Calculated properties

formula & space group & case & theory & remark & result & experiment \\
\hline
WMoS2Se2 & Pmc21 & sheet, 1 layer & PET-OMat-S+D3(BJ) (machine-learned potential) & - & cleavage energy 0.5 J/m² & - \\
Sc4Ga3Si & Pmm2 & neutral Si vacancy, 32-atom cell & HSE12s & - & density of states within about 0.4 eV of the Fermi level 0.621 states/eV per atom & - \\
BiO2 & Pnna & oxygen-site nitrogen (2-fold site), sublattice concentration 1/32 & N12 & - & net spin moment of the cell 1.007 μB; largest spin moment on one atom 0.749 μB & - \\
SrIn2Bi(100) & Pmmn & d_slab = 7.3 Å & DFT-HSE06 & doubtful: it includes the strain energy of another functional's geometry & surface energy 0.3 J/m² & - \\
AgSO4 & P-1 & sulfur-site phosphorus, sublattice concentration 1/6 & DFT-r2SCAN & - & density of states within about 0.4 eV of the Fermi level 0.296 states/eV per atom & - \\
MoIr & - & (110)-oriented slab, t_film ≈ 10 Å, surface ∥ parent {100}_cubic, outermost Ir → Co & DFT-r2SCAN & doubtful & largest spin moment on one atom 1.834 μB & - \\
Ba2PdZn4Ge3 & C222 & - & DFT-r2SCAN & - & lattice constant a 6.326 Å; lattice constant b 6.382 Å; lattice constant c 10.54 Å & - \\
Sn2Si5C4Ge3 & Cm & - & DFT-PBEsol & - & lattice constant a 11.83 Å; lattice constant b 3.434 Å; lattice constant c 10.90 Å; β of the conventional cell 95.76 ° & - \\
LaBi3(100) & I4/mmm & d_slab = 7.1 Å & DFT-HSE06 & - & work function 4.0 eV & - \\
IrPTe & P21/c & - & optPBE-vdW & - & volume 20 Å³ per atom & - \\
BeZnSeTe & P3m1 & - & DFT-PBEsol & - & lattice constant a 3.962 Å; lattice constant c 6.524 Å; density 5.260 g/cm³; mean distance to the nearest neighbour 2.330 Å; mean distance from Zn to its 4 nearest neighbours 2.486 Å & - \\
LaAu6(001) & C2/c & d_slab = 8.9 Å & DFT-HSE06 & doubtful: it includes the strain energy of another functional's geometry & surface energy 0.9 J/m² & - \\
pyrite-type SiN2 & - & - & r2SCAN+SOC & - & theoretical widest gap near the Fermi level 5.769 eV; theoretical gap between filled and empty levels 5.769 eV & - \\
SnGe5Se5Te & P3m1 & tin-site indium, sublattice concentration 1/4 & DFT-HSE06 & - & substitution energy 0.1 eV & - \\
YAgCuIn & F-43m & (110) surface, 9.5 Å film & DFT-HSE06 & - & theoretical band gap 0.0 eV & - \\
HfMnIrRh & F-43m & - & DFT-PBEsol & - & theoretical band gap 0.0 eV & - \\
RuRh2Pt6 & C2/m & (010) surface, 5.8 Å film & DFT-HSE06 & - & work function 5.5 eV & - \\
Al4NP2As & Pmm2 & - & r2SCAN0 & - & theoretical widest gap near the Fermi level 2.432 eV; theoretical gap between filled and empty levels 2.432 eV & - \\
Sr3SiO5 & P4/ncc & - & DFT (LDA) & - & theoretical widest gap near the Fermi level 3.811 eV; theoretical gap between filled and empty levels 3.811 eV & - \\
NiAl3 & Pmmm & nickel-site zinc, sublattice concentration 1/8 & BEEF-vdW & doubtful: it includes the strain energy of another functional's geometry & substitution energy 1.2 eV & - \\
Mg3Y3AuCu2(10-10) & P-62m & d_slab = 6.4 Å & rev-vdW-DF2 & doubtful: it includes the strain energy of another functional's geometry & surface energy 1.3 J/m² & - \\
Hf2ZrNbN4 & Pmm2 & neutral missing nitrogen atom (site 4 of 4), 32-atom supercell & DFT-HSE06 & - & density of states within about 0.4 eV of the Fermi level 0.295 states/eV per atom & - \\
KNaMg2P2 & P4mm & neutral P vacancy (site 2 of 2), 24-atom cell, from the pure elements & SevenNet-0 (machine-learned potential) & - & formation energy 2.7 eV & - \\
YGeBi & Cmcm & neutral Bi vacancy, 30-atom cell & DFT-r2SCAN & doubtful & density of states within about 0.4 eV of the Fermi level 0.327 states/eV per atom & - \\
NiCu5Al4 & Cm & neutral Al vacancy (next to 2 Al, 8 Cu and 1 Ni), 30-atom cell, from the pure elements & TM & doubtful: it includes the strain energy of another functional's geometry & formation energy 2.5 eV & - \\
V3Ru2Ga2(10-11) & R-3m & d_slab = 10.7 Å & DFT-PBEsol & - & density of states within about 0.2 eV of the Fermi level 0.790 states/eV per atom & - \\
Hf3Co2Ga4 & P-6 & Sn substituting for Ga (9-fold site), 12.5% Sn & DFT (LDA) & - & density of states within about 0.4 eV of the Fermi level 0.468 states/eV per atom & - \\
LaZnC & C2/m & Au substituting for Zn, 1 in 8 & HSE12s & - & density of states within about 0.4 eV of the Fermi level 0.595 states/eV per atom & - \\
Hf3ZrC3N & Cm & neutral missing carbon atom (site 3 of 6), 48-atom supercell & MS0 & - & density of states within about 0.4 eV of the Fermi level 0.177 states/eV per atom & - \\
epsilon-FeSi & - & silicon-site zinc, sublattice concentration 1/16 & DFT (LDA) & doubtful: the moment doesn't fit the electron count, so bands are partly filled on this k-mesh & net spin moment of the cell 4.827 μB; largest spin moment on one atom 0.737 μB & - \\
NaBS2 & R-3c & sulfur-site antimony (2-fold site), sublattice concentration 1/24 & BLYP & - & net spin moment of the cell 0.999 μB; largest spin moment on one atom 0.277 μB & - \\
alpha-Al2O3 & R-3c & Fe substituting for Al, 1 in 16 & DFT-HSE06 & doubtful: two programs disagree under PBEsol & theoretical widest gap near the Fermi level 4.110 eV; theoretical gap between filled and empty levels 4.110 eV; net spin moment of the cell 5 μB; largest spin moment on one atom 4.212 μB & undoped Al2O3 (sapphire, R-3c): band gap = 9.0 eV (300 K) \\